First-principles data

Calculations on the junction between InAs and AlAs₁₋ₓSbₓ (x = 0.875) grown on InP(001) with HSE06 + SOC yield a conduction band offset of AlAs₀.₁₂₅Sb₀.₈₇₅ with respect to InAs of 1.08 eV, a valence band offset of InAs with respect to AlAs₀.₁₂₅Sb₀.₈₇₅ of -0.220 eV, a calculated bandgap of InAs of 0.319 eV and a calculated bandgap of AlAs₀.₁₂₅Sb₀.₈₇₅ of 1.18 eV. Calculations on a BaF₂ (110)/Ta₃N₅ (001) stack with r2SCAN+rVV10 with HSE06 band edges yield a valence band offset of BaF₂ with respect to Ta₃N₅ of -5.18 eV and a conduction band offset of BaF₂ with respect to Ta₃N₅ of 1.42 eV. Calculations on TiNBr/GeS bilayer with r2SCAN+rVV10 with HSE06 band edges (remark: unreliable, as it has next to no gap; this method failed a lab check: barrier for holes) yield a valence band offset of GeS with respect to TiNBr of 1.11 eV. With a dielectric-dependent hybrid + SOC, we obtain for the junction between β-(AlₓGa₁₋ₓ)₂O₃ (x = 0.125) and β-Al₀.₇₅In₀.₅Ga₀.₇₅O₃ grown on β-Al₀.₇₅In₀.₅Ga₀.₇₅O₃(001) (remark: this method failed a lab check: barrier for holes) a valence band offset of β-Al₀.₂₅Ga₁.₇₅O₃ with respect to β-Al₀.₇₅In₀.₅Ga₀.₇₅O₃ of 0.00825 eV. With r2SCAN+rVV10 with HSE06 band edges, we obtain for Ac (111) on top of KNdTe₂ (0001) (remark: this method failed a lab check: a barrier's change between two metals on one substrate; 4f levels left out) an electron barrier height of 0.505 eV and a hole barrier height of 1.08 eV. Calculations on Tl₃W₄O₁₂ (space group Im-3m) with r2SCAN meta-GGA yield a formation energy of -1.87 eV/atom. Calculations on Ba₇SrPb₄Ti₄O₂₄ (space group Pmm2) with HSE06 hybrid DFT yield a calculated E_g of 1.07 eV. With r2SCAN meta-GGA, we obtain for Ba3TiO5 (space group R3c) a high-frequency dielectric constant ε_∞ (r2SCAN) of 3.77. With r2SCAN+rVV10 with HSE06 band edges, we obtain for a SrHCl (001)/LaAsTe (100) stack, lattice match 3 a valence band offset of SrHCl with respect to LaAsTe of -4.01 eV and a conduction band offset of SrHCl with respect to LaAsTe of 0.573 eV. Calculations on the Mo₂C (111) (ζ-Fe2N structure)–Re (0001) interface with r2SCAN+rVV10 yield a work of interfacial separation per unit area of 4.17 J m-2, a work of adhesion (lesser of the work of separation and twice the metal surface energy) of 4.17 J m-2, a θ_c of 72.4 degrees and an interface spacing of 1.64 angstrom. With r2SCAN meta-GGA, we obtain for Al₀.₉Y₀.₁O₁.₀₉N₀.₂₇ on 4H-SiC (remark: a learned potential made the glass) a density of the insulating layer of 3.22 g/cm3 and an optical dielectric constant of the insulator of 3.10. With r2SCAN+rVV10, we obtain for Ti (10-11) on top of SiGe (110) (remark: this method failed a lab check: work of separation) an interface separation energy of 3.46 J m-2. Calculations on BaF₂ (111) on top of Ca₂PI (0001) with r2SCAN+rVV10 yield an interface separation energy of 0.182 J m-2, a shortest interatomic distance across the interface of 3.44 angstrom and an interface dipole of -0.102 eV. With r2SCAN+rVV10 with HSE06 band edges, we obtain for a MgF₂ (110)/ZnF₂ (110) stack a valence band offset of MgF₂ with respect to ZnF₂ of -0.902 eV and a conduction band offset of MgF₂ with respect to ZnF₂ of 2.58 eV. With r2SCAN with HSE06 band edges, we obtain for the InAlP₂ (001)–Pt₂Ge interface (remark: this method failed a lab check: a barrier's change between two contacts on one III–V crystal; this method failed a lab check: a barrier's change between two nitrides or other such compounds on Si or Ge) an electron barrier height of 0.937 eV and a hole barrier height of 1.30 eV. With r2SCAN+rVV10, we obtain for Fm-3m MgO(100) on F-43m LiZnN(100) an interface separation energy of 1.44 J m-2, a shortest interatomic distance across the interface of 1.87 angstrom and an interface dipole of -0.525 eV. Calculations on Fe6Al2H (space group Fm-3m) with r2SCAN meta-GGA yield a cell volume per atom of 11.0 Å3/atom. Calculations on Al (111) on top of Cs₂ZrCl₆ (111) with r2SCAN+rVV10 (remark: this method failed a lab check: work of separation) yield an interface separation energy of 0.268 J m-2. Calculations on Fm-3m Pb(111) on Fm-3m SrS(100) with r2SCAN+rVV10 with HSE06 band edges (remark: this method failed a lab check: a barrier's change between two metals on one substrate) yield an electron barrier height of 1.03 eV and a hole barrier height of 2.38 eV. With r2SCAN+rVV10, we obtain for Fe (100) on top of Ca₄Bi₂O (001) a shortest interatomic distance across the interface of 2.73 angstrom and an interface dipole of 0.824 eV. With r2SCAN+rVV10, we obtain for CuSe₂ (010) on top of InF₃ (01-12) (remark: this method failed a lab check: work of separation) an interface separation energy of 0.508 J m-2. Calculations on MgF₂ (101) on top of BaI₂ (001) with r2SCAN+rVV10 yield an interface separation energy of 0.449 J m-2, a shortest interatomic distance across the interface of 2.69 angstrom and an interface dipole of 0.152 eV. With r2SCAN+rVV10, we obtain for TaS₂ (0001) on top of ZrAl₃ (001) an interface separation energy of 1.81 J m-2, a shortest interatomic distance across the interface of 2.57 angstrom and a junction contact potential of 1.84 eV. Calculations on the junction between GaN and In₀.₁₂₅Al₀.₃₇₅Ga₀.₅N grown on GaN(0001) with HSE06 + SOC yield a conduction band offset of In₀.₁₂₅Al₀.₃₇₅Ga₀.₅N with respect to GaN of 0.0367 eV and a calculated bandgap of GaN of 3.22 eV.